First-principles data

titanium copper germanide (Ti2CuGe) (space group P4/mmm, no. 123) | r2SCAN | calculated density: 6.555 g/cm^3 | mean distance to the closest neighbouring atom: 2.731 Å | length of lattice vector a: 3.942 Å | lattice parameter c: 3.781 Å | mean Ge-site bond distance (CN = 12): 2.750 Å
Pb4CdS3Se2 (space group R3m, no. 160) | LAK | calculated direct band gap: 1.206 eV